Simulation summary

CaMg2Hg3O6 (C2/m) | HSE06 (remark: doubtful) | electron effective mass m* 0.50 m_0